binary-encounter-Bethe (BEB) theory on Hartree-Fock orbitals with an ωB97M-V threshold run on gaseous CrF4, name: chromium tetrafluoride (remark: not checked against measurements; its ionization threshold is unsure; Hartree-Fock's electronic state may differ from DFT's) finished: maximum total EI cross section = 6.36 Å², electron ionization (EI) cross-section peak energy = 130 eV
binary-encounter-Bethe (BEB) theory on Hartree-Fock orbitals with an ωB97M-V threshold run on gaseous dmap, name: 1-dimethylamino-2-propoxyl radical finished: maximum total EI cross section = 16.1 Å²
binary-encounter-Bethe (BEB) theory on Hartree-Fock orbitals with an ωB97M-V threshold run on gaseous MoO2F, name: fluorodioxomolybdenum (remark: not checked against measurements; Hartree-Fock's electronic state may differ from DFT's) finished: maximum total EI cross section = 7.11 Å², electron ionization (EI) cross-section peak energy = 104 eV
binary-encounter-Bethe (BEB) theory on Hartree-Fock orbitals with an ωB97M-V threshold run on gaseous AlMe2(dmae), name: (2-dimethylaminoethoxo)dimethylaluminium (remark: not checked against measurements) finished: maximum total EI cross section = 22.2 Å², electron ionization (EI) cross-section peak energy = 76 eV
binary-encounter-Bethe (BEB) theory on Hartree-Fock orbitals with an ωB97M-V threshold run on gaseous ZnH(SiH3), name: hydrido(silyl)zinc (remark: not checked against measurements) finished: maximum total EI cross section = 7.94 Å², electron ionization (EI) cross-section peak energy = 63 eV
binary-encounter-Bethe (BEB) theory on Hartree-Fock orbitals with an ωB97M-V threshold run on gaseous MgMe(NH2), name: amido(methyl)magnesium (remark: not checked against measurements) finished: maximum total EI cross section = 8.94 Å², electron ionization (EI) cross-section peak energy = 66 eV
binary-encounter-Bethe (BEB) theory on Hartree-Fock orbitals with an ωB97M-V threshold run on gaseous TiCl2(OtBu), name: (tert-butoxo)dichlorotitanium (remark: not checked against measurements; Hartree-Fock's electronic state may differ from DFT's) finished: maximum total EI cross section = 21.0 Å², electron ionization (EI) cross-section peak energy = 76 eV
binary-encounter-Bethe (BEB) theory on Hartree-Fock orbitals with an ωB97M-V threshold run on gaseous C2Cl4, name: tetrachloroethylene finished: maximum total EI cross section = 15.0 Å²
binary-encounter-Bethe (BEB) theory on Hartree-Fock orbitals with an ωB97M-V threshold run on gaseous AlBr3, name: aluminium tribromide (remark: not checked against measurements) finished: maximum total EI cross section = 13.9 Å², electron ionization (EI) cross-section peak energy = 62 eV
binary-encounter-Bethe (BEB) theory on Hartree-Fock orbitals with an ωB97M-V threshold run on gaseous Pt(CO)2(NH3), name: amminedicarbonylplatinum (remark: not checked against measurements; Hartree-Fock's electronic state may differ from DFT's) finished: maximum total EI cross section = 14.8 Å², electron ionization (EI) cross-section peak energy = 84 eV
binary-encounter-Bethe (BEB) theory on Hartree-Fock orbitals with an ωB97M-V threshold run on gaseous InMe2(tBu), name: (tert-butyl)dimethylindium (remark: not checked against measurements) finished: maximum total EI cross section = 21.1 Å², electron ionization (EI) cross-section peak energy = 74 eV
binary-encounter-Bethe (BEB) theory on Hartree-Fock orbitals with an ωB97M-V threshold run on gaseous SnCl3(NCO), name: trichloro(isocyanato)tin (remark: not checked against measurements) finished: maximum total EI cross section = 15.2 Å², electron ionization (EI) cross-section peak energy = 78 eV
binary-encounter-Bethe (BEB) theory on Hartree-Fock orbitals with an ωB97M-V threshold run on gaseous SnMe(NMe2), name: (dimethylamido)(methyl)tin (remark: not checked against measurements) finished: maximum total EI cross section = 15.2 Å², electron ionization (EI) cross-section peak energy = 67 eV
binary-encounter-Bethe (BEB) theory on Hartree-Fock orbitals with an ωB97M-V threshold run on gaseous BF3(py), name: trifluoro(pyridine)boron (remark: not checked against measurements) finished: maximum total EI cross section = 14.5 Å², electron ionization (EI) cross-section peak energy = 96 eV
binary-encounter-Bethe (BEB) theory on Hartree-Fock orbitals with an ωB97M-V threshold run on gaseous Ir(hfac)(CO)2, name: dicarbonyl(hexafluoroacetylacetonato)iridium (remark: not checked against measurements; Hartree-Fock's electronic state may differ from DFT's) finished: maximum total EI cross section = 24.6 Å², electron ionization (EI) cross-section peak energy = 104 eV
binary-encounter-Bethe (BEB) theory on Hartree-Fock orbitals with an ωB97M-V threshold run on gaseous GeMe3(SiMe3), name: trimethyl(trimethylsilyl)germane (remark: not checked against measurements) finished: maximum total EI cross section = 24.5 Å², electron ionization (EI) cross-section peak energy = 69 eV
binary-encounter-Bethe (BEB) theory on Hartree-Fock orbitals with an ωB97M-V threshold run on gaseous MoOS, name: oxosulfidomolybdenum (remark: not checked against measurements; Hartree-Fock's electronic state may differ from DFT's) finished: maximum total EI cross section = 9.47 Å², electron ionization (EI) cross-section peak energy = 72 eV
binary-encounter-Bethe (BEB) theory on Hartree-Fock orbitals with an ωB97M-V threshold run on gaseous IrH(PF3)4, name: hydridotetrakis(trifluorophosphine)iridium (remark: not checked against measurements; Hartree-Fock's electronic state may differ from DFT's) finished: maximum total EI cross section = 24.2 Å², electron ionization (EI) cross-section peak energy = 110 eV
binary-encounter-Bethe (BEB) theory on Hartree-Fock orbitals with an ωB97M-V threshold run on gaseous MoO2Br, name: bromodioxomolybdenum (remark: not checked against measurements; Hartree-Fock's electronic state may differ from DFT's) finished: maximum total EI cross section = 9.85 Å², electron ionization (EI) cross-section peak energy = 81 eV
binary-encounter-Bethe (BEB) theory on Hartree-Fock orbitals with an ωB97M-V threshold run on gaseous Hf(vinyl)(OMe)3, name: trimethoxo(vinyl)hafnium (remark: not checked against measurements; Hartree-Fock's electronic state may differ from DFT's) finished: maximum total EI cross section = 21.4 Å², electron ionization (EI) cross-section peak energy = 82 eV
binary-encounter-Bethe (BEB) theory on Hartree-Fock orbitals with an ωB97M-V threshold run on gaseous RuF2, name: ruthenium difluoride (remark: not checked against measurements; Hartree-Fock's electronic state may differ from DFT's) finished: maximum total EI cross section = 6.28 Å², electron ionization (EI) cross-section peak energy = 108 eV
binary-encounter-Bethe (BEB) theory on Hartree-Fock orbitals with an ωB97M-V threshold run on gaseous Zr(MeCp)2(OMe), name: methoxobis(methylcyclopentadienyl)zirconium (remark: not checked against measurements; Hartree-Fock's electronic state may differ from DFT's) finished: maximum total EI cross section = 36.0 Å², electron ionization (EI) cross-section peak energy = 74 eV
binary-encounter-Bethe (BEB) theory on Hartree-Fock orbitals with an ωB97M-V threshold run on gaseous RhCp, name: (cyclopentadienyl)rhodium (remark: not checked against measurements; Hartree-Fock's electronic state may differ from DFT's) finished: maximum total EI cross section = 17.5 Å², electron ionization (EI) cross-section peak energy = 72 eV
binary-encounter-Bethe (BEB) theory on Hartree-Fock orbitals with an ωB97M-V threshold run on gaseous RuBr2(CO)2, name: dibromodicarbonylruthenium (remark: not checked against measurements; Hartree-Fock's electronic state may differ from DFT's) finished: maximum total EI cross section = 17.1 Å², electron ionization (EI) cross-section peak energy = 74 eV
binary-encounter-Bethe (BEB) theory on Hartree-Fock orbitals with an ωB97M-V threshold run on gaseous Pd(PF3), name: (trifluorophosphine)palladium (remark: not checked against measurements; Hartree-Fock's electronic state may differ from DFT's) finished: maximum total EI cross section = 11.0 Å², electron ionization (EI) cross-section peak energy = 98 eV
binary-encounter-Bethe (BEB) theory on Hartree-Fock orbitals with an ωB97M-V threshold run on gaseous InCl2(NC4H8), name: dichloro(pyrrolidino)indium (remark: not checked against measurements) finished: maximum total EI cross section = 21.2 Å², electron ionization (EI) cross-section peak energy = 76 eV
binary-encounter-Bethe (BEB) theory on Hartree-Fock orbitals with an ωB97M-V threshold run on gaseous GeBr2I2, name: dibromodiiodogermane (remark: not checked against measurements) finished: maximum total EI cross section = 20.4 Å², electron ionization (EI) cross-section peak energy = 58 eV
binary-encounter-Bethe (BEB) theory on Hartree-Fock orbitals with an ωB97M-V threshold run on gaseous RuCl2, name: ruthenium dichloride (remark: not checked against measurements; Hartree-Fock's electronic state may differ from DFT's) finished: maximum total EI cross section = 10.8 Å², electron ionization (EI) cross-section peak energy = 72 eV
binary-encounter-Bethe (BEB) theory on Hartree-Fock orbitals with an ωB97M-V threshold run on gaseous Ti(C5Me5), name: (pentamethylcyclopentadienyl)titanium (remark: not checked against measurements; Hartree-Fock's electronic state may differ from DFT's; a ground state's spin is unsure) finished: maximum total EI cross section = 28.2 Å², electron ionization (EI) cross-section peak energy = 70 eV
binary-encounter-Bethe (BEB) theory on Hartree-Fock orbitals with an ωB97M-V threshold run on gaseous NbI3, name: niobium triiodide (remark: not checked against measurements; its ionization threshold is unsure; Hartree-Fock's electronic state may differ from DFT's) finished: maximum total EI cross section = 19.5 Å², electron ionization (EI) cross-section peak energy = 56 eV
binary-encounter-Bethe (BEB) theory on Hartree-Fock orbitals with an ωB97M-V threshold run on gaseous RhMeF, name: fluoro(methyl)rhodium (remark: not checked against measurements; Hartree-Fock's electronic state may differ from DFT's) finished: maximum total EI cross section = 9.19 Å², electron ionization (EI) cross-section peak energy = 88 eV
binary-encounter-Bethe (BEB) theory on Hartree-Fock orbitals with an ωB97M-V threshold run on gaseous SiMe(OEt), name: ethoxo(methyl)silicon (remark: not checked against measurements) finished: maximum total EI cross section = 13.1 Å², electron ionization (EI) cross-section peak energy = 73 eV